We ran r2SCAN on La3Cu5 (space group No. 63) and found that its energy above the convex hull of competing phases is 5 meV per atom and its total DOS at the Fermi energy is 0.61 per eV per atom.
We ran r2SCAN on the (0001) surface of Sc3In(SH)4S4 (space group P3m1) (remark: may be polar) and found that its surface formation energy is 0.27 J/m².
When a (001)-oriented La5Y3O12 surface (space group No. 24) is calculated with r2SCAN (remark: perhaps lowered by a distortion), the surface formation energy is 1.44 J/m².
When Na at an interstitial site in Ba2HfTiO6 (space group No. 225) is calculated with the study of a defect (r2SCAN, against HSE06's band edges, with one trapped carrier's self-interaction removed), the defect formation energy E_f (EF at midgap, most favorable chemical potentials) is 1.77 eV and the interstitial incorporation energy of sodium from its elemental phase, with the Fermi level at the centre of the band gap is 1.77 eV.